DFT results

With HSE, we obtain for a neutral O vacancy (next to 2 Ge and 1 Ti) in TiGeO4 (P21212) (24-atom cell, from the pure elements) a formation energy of 4.19 eV.
Calculations on a neutral missing Al atom (VAl) in Sr₃ZrAl₂O₉ (strontium zirconium aluminum oxide) (P3̄m1) (45-atom host supercell, chemical potentials taken from the elemental phases) with HSE (remark: doubtful: it includes the strain energy of another functional's geometry) yield a formation energy of 16.04 eV.
Calculations on the (101̄0) facet of MgSc₃In₂ intermetallic (P3̄m1) (12.9 Å slab) with HISS yield a density of states within about 0.2 eV of the Fermi level of 0.639 states/eV per atom.
Calculations on Ir₅RhPt₂Al₈ intermetallic (Fmmm) with HSE yield a formation energy of -1.15 eV/atom.
With SCAN+rVV10, we obtain for ZrNbPd12Sb2 (I4/mmm) (remark: doubtful: it includes the strain energy of another functional's geometry) a formation energy of -0.51 eV/atom.
With r²SCAN, we obtain for neutral interstitial Li (Liᵢ) in Sr₂IrPdO₆ (strontium iridium palladium oxide) (P1̄) (30-atom supercell) a density of states within about 0.4 eV of the Fermi level of 0.224 states/eV per atom, a spin polarisation near the Fermi level of -79.47 %, a net spin moment of the cell of 8 μB and a largest spin moment on one atom of 1.171 μB.
Calculations on neutral vanadium on the Cr site in V₂CrGaO₆ (vanadium chromium gallium oxide) (R3) (40-atom host supercell, chemical potentials taken from the elemental phases) with r2SCAN+rVV10 (remark: doubtful: it includes the strain energy of another functional's geometry) yield a formation energy of -0.48 eV.
With rSCAN, we obtain for a Pb-on-Nb substitution (PbNb) in C15 Co₂Nb (Fd3̄m) (1 out of 8) (remark: doubtful: it includes the strain energy of another functional's geometry) a substitution energy of 1.41 eV.
Calculations on Cr₃WMo₂C₆ (chromium tungsten molybdenum carbide) (P3m1) with GGA-PBEsol yield a bulk modulus of 370 GPa.
Calculations on a neutral missing N atom (VN) (next to 2 Hf and 4 Zr) in Hf₂Zr₂N₃ (hafnium zirconium nitride) (P1̄) (28-atom supercell) with r2SCAN+SOC yield a density of states within about 0.4 eV of the Fermi level of 0.379 states/eV per atom.
With EV93, we obtain for Sn₆GaInPt₄Sr₄ (P1) a density of states within about 0.4 eV of the Fermi level of 0.355 states/eV per atom.
With HSE, we obtain for the (111) facet of Hf₆Zr₂N (hafnium zirconium nitride) (Fm3̄m) (15.4 Å slab) a work function of 4.66 eV.